DFT results

Crystal	Case	Method	Remark	Share of the named motion in the band [%]
alpha-quartz SiO2(10-10) carrying 7.6 vicinal silanols per square nanometre	band of the Si-O stretch of OH bonded to Si (mixed with the motion of the slab's own bonds; bend of OH bonded to Si; the 2nd highest in wavenumber of 3 such; 2 modes per cell) at the reacting site after the step O-H* + HfCl4 → O-HfCl3* + HCl, 1.3 nm² surface cell	r²SCAN+rVV10	the product may have lower forms; less sure, as it couples to atoms that were held	54